Simulation summary

compound; symmetry; case; theory; result
ScInSeTe2; R-3m, rhombohedral; ordered R-3m structure with 33% unlike-atom pairs; r²SCAN+D3(BJ); "density ρ 5.677 g cm⁻³; average nearest-neighbor distance 2.840 Å; a 4.085 Å; lattice parameter c 59.98 Å"
P8TeSe11; P1, triclinic; -; r²SCAN+D3(BJ); "density ρ 3.990 g cm⁻³; average nearest-neighbor distance 2.293 Å; a 4.470 Å; b lattice parameter 10.10 Å; lattice parameter c 11.47 Å; average distance from the Te site to its 2 nearest neighbors 2.499 Å"
CdIn2GeSb4; I-42m; -; r²SCAN; "density ρ 5.601 g cm⁻³; average nearest-neighbor distance 2.730 Å; a 6.482 Å; lattice parameter c 12.73 Å; average distance from the Sb site to its 4 nearest neighbors 2.791 Å"
Y2Cu2Ge; Cmmm, orthorhombic; -; r²SCAN; "density ρ 6.390 g cm⁻³; average nearest-neighbor distance 2.679 Å; a 4.148 Å; b lattice parameter 13.21 Å; lattice parameter c 3.581 Å; average distance from the Ge site to its 2 nearest neighbors 2.630 Å"
Hf2Cu2PbSiAs2; P-4m2, tetragonal; -; r²SCAN; "density ρ 10.41 g cm⁻³; average nearest-neighbor distance 2.637 Å; a 3.794 Å; lattice parameter c 9.632 Å; average distance from the Pb site to its 8 nearest neighbors 2.823 Å"
Ir4Zn5; I4/mmm; -; r²SCAN; "density ρ 14.46 g cm⁻³; average nearest-neighbor distance 2.605 Å; a 9.506 Å; lattice parameter c 2.784 Å; average distance from the Zn site to its 10 nearest neighbors 2.655 Å"
MnCu2; P21/m, monoclinic; -; GGA-PBEsol; "density ρ 8.560 g cm⁻³; average nearest-neighbor distance 2.485 Å; a 3.730 Å; b lattice parameter 3.541 Å; lattice parameter c 5.662 Å; conventional unit-cell parameter β 109.2 °"
Y4Ni2ZnGa; R-3m, rhombohedral; -; r²SCAN; "density ρ 6.025 g cm⁻³; average nearest-neighbor distance 2.998 Å; a 4.908 Å; lattice parameter c 24.11 Å; average distance from the Ni site to its 14 nearest neighbors 3.207 Å"
Ca2Zn2GeSn; P-6m2, hexagonal; -; GGA-PBEsol; "density ρ 4.998 g cm⁻³; average nearest-neighbor distance 2.767 Å; a 4.429 Å; lattice parameter c 7.866 Å; average distance from the Ca site to its 12 nearest neighbors 3.226 Å"
ZrSPo; Pnma; -; r²SCAN+D3(BJ); "density ρ 6.488 g cm⁻³; average nearest-neighbor distance 2.698 Å; a 6.627 Å; b lattice parameter 3.859 Å; lattice parameter c 13.30 Å; average distance from the Po site to its 3 nearest neighbors 3.016 Å"
K2NaGeOF5; I4mm, tetragonal; -; HSE; "density ρ 3.311 g cm⁻³; average nearest-neighbor distance 2.078 Å; a 5.825 Å; lattice parameter c 8.419 Å; average distance from the Ge site to the atoms in its nearest-neighbour shell 1.703 Å"
CuGa2PS2; I-4m2; -; r²SCAN; "density ρ 4.304 g cm⁻³; average nearest-neighbor distance 2.311 Å; a 3.779 Å; lattice parameter c 16.11 Å; average distance from the P site to its 4 nearest neighbors 2.335 Å"
AgPtCuAl5; P4mm, tetragonal; -; r²SCAN; "density ρ 6.941 g cm⁻³; average nearest-neighbor distance 2.674 Å; a 2.829 Å; lattice parameter c 14.99 Å; average distance from the Ag site to its 8 nearest neighbors 2.830 Å"
Sc2PdZn; Fm-3m, cubic; -; GGA-PBEsol; "density ρ 6.120 g cm⁻³; average nearest-neighbor distance 2.846 Å; a 6.573 Å; average distance from the Pd site to its 8 nearest neighbors 2.846 Å"
SiSb4Se7; P-3m1; -; r²SCAN+rVV10; "density ρ 5.685 g cm⁻³; average nearest-neighbor distance 2.794 Å; a 3.998 Å; lattice parameter c 22.54 Å; average distance from the Se site to the atoms in its nearest-neighbour shell 2.863 Å"
In2Ga7; P-31m, trigonal; -; r²SCAN; "density ρ 6.529 g cm⁻³; average nearest-neighbor distance 2.759 Å; a 5.816 Å; lattice parameter c 6.233 Å; average distance from the Ga site to its 12 nearest neighbors 3.090 Å"